DFT results

## LiF (Fm-3m), +0.8% biaxial strain in the (110) plane
DFT-LDA results
strain-induced change in total energy: 0.241 meV atom⁻¹
⟨σ_∥⟩ (tension positive): 1.464 GPa

## SrPtO3 (Imma, No. 74), +1% biaxial strain parallel to (100)
r2SCAN meta-GGA results
strain-induced change in total energy: 2.500 meV atom⁻¹
⟨σ_∥⟩ (tension positive): 3.166 GPa

## Al4P2AsSb (Amm2), +1.5% biaxial strain in the (001) plane
DFT-LDA results
strain-induced change in total energy: 3.411 meV atom⁻¹
⟨σ_∥⟩ (tension positive): 1.601 GPa

## HfTiZnIn (P4mm, No. 99), +2.4% (001) biaxial strain, out-of-plane dimension fixed
PET-OMAD-S (machine-learned potential) results
strain-induced change in total energy: 14.03 meV atom⁻¹
⟨σ_∥⟩ (tension positive): 4.951 GPa

## ordered Hg0.5Zn0.5S (Pna21, No. 33), -1% biaxial strain parallel to (001)
r2SCAN meta-GGA results
strain-induced change in total energy: 1.702 meV atom⁻¹
⟨σ_∥⟩ (tension positive): -1.217 GPa

## L12 MnNi3 (Pm-3m), -1% uniaxial strain along [110]
HSE12s results
remark: doubtful
strain-induced change in total energy: -124.1 meV atom⁻¹
stress along the uniaxial loading direction (positive for tension): -0.348 GPa

## InAl3P3Sb (Pmm2, No. 25), +3% (001) biaxial strain, out-of-plane dimension fixed
DFT-LDA results
strain-induced change in total energy: 20.60 meV atom⁻¹
⟨σ_∥⟩ (tension positive): 4.472 GPa

## Zr8AgAuIn2 (C2/m, No. 12), +3% (001) biaxial strain, out-of-plane dimension fixed
HISS+SOC results
remark: doubtful
strain-induced change in total energy: 24.44 meV atom⁻¹

## YTlSSe (P-6m2, No. 187), uniaxially strained by -3.6% along [0001]
WC results
strain-induced change in total energy: 7.358 meV atom⁻¹
stress along the uniaxial loading direction (positive for tension): -2.398 GPa

## Rb2GeF4Br2 (I4/mmm), +1.5% biaxial strain in the (100) plane
r2SCAN meta-GGA results
strain-induced change in total energy: 1.149 meV atom⁻¹
⟨σ_∥⟩ (tension positive): 0.480 GPa

## In2Ga2As3Sb (P3m1, No. 156), uniaxially strained by +0.8% along [1-100]
PET-OMAD-S (machine-learned potential) results
strain-induced change in total energy: 0.306 meV atom⁻¹
stress along the uniaxial loading direction (positive for tension): 0.466 GPa

## calcium zinc oxysulfide (CaZnOS) (P63mc, No. 186), +1.5% [11-20] uniaxial strain, lateral dimensions fixed
SCAN+rVV10 results
strain-induced change in total energy: 1.653 meV atom⁻¹
stress along the uniaxial loading direction (positive for tension): 2.017 GPa

## monoclinic gallium(III) sulfide, uniaxially strained by -0.5% along [010]
GGA-PBEsol results
strain-induced change in total energy: 0.088 meV atom⁻¹
stress along the uniaxial loading direction (positive for tension): -0.265 GPa

## CrC (Fm-3m), +1.6% biaxial strain in the (110) plane, other dimensions held
DFT-LDA results
remark: doubtful
strain-induced change in total energy: 10.23 meV atom⁻¹
⟨σ_∥⟩ (tension positive): 12.70 GPa

## In3Al2P2As3 (R3m), +1% biaxial strain in the (0001) plane
GFN1-xTB (tight binding) results
strain-induced change in total energy: 1.484 meV atom⁻¹
⟨σ_∥⟩ (tension positive): 0.967 GPa

## CuGaCl4 (I-4, No. 82), +2% biaxial strain parallel to (001)
GGA-PBEsol results
strain-induced change in total energy: 0.379 meV atom⁻¹
⟨σ_∥⟩ (tension positive): 0.121 GPa

## MnTe (Cmc21), +2.4% uniaxial strain along [100]
MACE-MPA-0 (machine-learned potential) results
remark: doubtful
strain-induced change in total energy: 1.835 meV atom⁻¹
stress along the uniaxial loading direction (positive for tension): 0.756 GPa

## In2AlGaAs2Sb2 (Pm, No. 6), +3% (001) biaxial strain, out-of-plane dimension fixed
PET-OMAD-S (machine-learned potential) results
strain-induced change in total energy: 17.98 meV atom⁻¹
⟨σ_∥⟩ (tension positive): 3.184 GPa

## InBiO2 (P63/mmc, No. 194), -3.6% biaxial strain parallel to (11-20)
r2SCAN+SOC results
remark: doubtful
strain-induced change in total energy: 32.20 meV atom⁻¹

## LaBiO2Se (P21/m, No. 11), uniaxially strained by -3% along [001]
r2SCAN meta-GGA results
strain-induced change in total energy: 6.826 meV atom⁻¹
stress along the uniaxial loading direction (positive for tension): -3.400 GPa

## Cu2CdSnSeTe3 (Cm), -3% uniaxial strain along [010]
MACE-MPA-0 (machine-learned potential) results
strain-induced change in total energy: 4.194 meV atom⁻¹
stress along the uniaxial loading direction (positive for tension): -1.491 GPa

## zinc telluride (ZnTe), uniaxially strained by -2.4% along [110]
SG4 results
strain-induced change in total energy: 3.460 meV atom⁻¹
stress along the uniaxial loading direction (positive for tension): -1.613 GPa

## B3 magnesium selenide, -2.25% (110) biaxial strain, out-of-plane dimension fixed
r2SCAN meta-GGA results
strain-induced change in total energy: 10.15 meV atom⁻¹
⟨σ_∥⟩ (tension positive): -2.810 GPa

## CoGe2 (Cmce), +3% biaxial strain in the (100) plane, other dimensions held
PET-MAD-S 1.6 (machine-learned potential) results
strain-induced change in total energy: 21.29 meV atom⁻¹
⟨σ_∥⟩ (tension positive): 7.585 GPa

## yttrium pyrogermanate (Y2Ge2O7) (C2/m, No. 12), +1% biaxial strain parallel to (001)
PBEsol+SOC results
strain-induced change in total energy: 1.500 meV atom⁻¹
⟨σ_∥⟩ (tension positive): 1.702 GPa

## La6MoO12 (R-3, No. 148), +1.5% (10-10) biaxial strain, out-of-plane dimension fixed
MACE-MPA-0 (machine-learned potential) results
strain-induced change in total energy: 5.733 meV atom⁻¹
⟨σ_∥⟩ (tension positive): 3.614 GPa

## magnesium metasilicate (MgSiO3) (Ibam, No. 72), +2.25% [001]/[010] shear strain
GGA-PBEsol results
strain-induced change in total energy: 1.016 meV atom⁻¹
shear stress σ_s: 1.028 GPa

## cubic indium nitride, uniaxially strained by +2% along [110]
PET-MAD-S 1.6 (machine-learned potential) results
strain-induced change in total energy: 2.535 meV atom⁻¹
stress along the uniaxial loading direction (positive for tension): 2.673 GPa

## Cs2TiSe3 (Cmcm, No. 63), +1% biaxial strain parallel to (010)
SG4 results
strain-induced change in total energy: 0.716 meV atom⁻¹
⟨σ_∥⟩ (tension positive): 0.393 GPa

## Be2CdZn3Te6 (P3m1, No. 156), +3% [1-100]/[11-20] shear strain
optPBE-vdW results
strain-induced change in total energy: 1.882 meV atom⁻¹
shear stress σ_s: 0.704 GPa

## PdTl2F6 (Fm-3m), -2.25% uniaxial strain along [110]
r2SCAN meta-GGA results
strain-induced change in total energy: 0.591 meV atom⁻¹
stress along the uniaxial loading direction (positive for tension): -0.502 GPa

## ordered Cd0.5Hg0.5S (C2, No. 5), -1.2% biaxial strain parallel to (010)
GGA-PBEsol results
strain-induced change in total energy: 1.639 meV atom⁻¹
⟨σ_∥⟩ (tension positive): -0.999 GPa